1. monoclinic ordered W0.5Mo0.5SSe (Pm, #6), W_{Mo}^× (next to 1 S and 5 Se), vs. pure elements, 24 atoms/cell: PBE+D3(BJ) formation energy E_f 0.32 eV
2. AsP, two-dimensional (2D) nanosheet: r2SCAN+rVV10 valence band maximum below the vacuum level 4.72 eV
3. rhombohedral AlGa2ScO6 (R3, #146), Al_{Sc}^×, cell size N_atoms = 40: DFT (PBE) mean radial shift ⟨Δr⟩ of the defect's first neighbours (negative if inward) -0.128 Å, max. displacement of host atoms 0.180 Å
4. HgZnTe2 (R3m), (11-20) surface, 11.1 Å film: Stillinger-Weber (force field) surface energy σ 0.54 J m-2
5. CdZn2SSe2 (Cm): HSE06+D3(BJ) computed energy gap 2.03 eV
6. monoclinic Pd2NiPt2 (Cm, #8): DFT-LDA density of electronic states g(E) within roughly 0.4 eV on either side of the Fermi level 1.588 states/eV per atom, spin polarization near E_F -21.30 %, largest local spin magnetic moment μ_spin 0.737 μ_B
7. TaNbC2 (P4/mmm), (110) surface, 8.9 Å film: DFT (PBEsol) surface energy σ 1.78 J m-2
8. zirconium(IV) telluride, two-dimensional (2D) nanosheet: DFT (PBEsol) unit cell dimension a 3.916 Å, mean nearest-neighbour distance 2.881 Å, height difference Δz between the highest and lowest atoms 3.571 Å, average nearest-neighbor distance around Te (CN = 3) 2.881 Å